- Al3Co4W [I4/mmm], constrained to the WRu4Al3 lattice: r2SCAN meta-GGA ⟨dNN⟩ 2.590 angstrom, avg. NN distance at the Co site (8 neighbors) 2.609 angstrom
- Cd2Pd3Si [R-3m]: HSE06 hybrid DFT calculated bandgap 0.00 eV
- Ag2Au [C2/m], -1.5% equibiaxial strain in (001): EAM (force field) lowest zone-centre optic mode frequency (negative when imaginary) 60.87 cm-1
- CoCu2O4Sr [P4/mmm]: GGA-PBEsol bulk modulus B0 91 GPa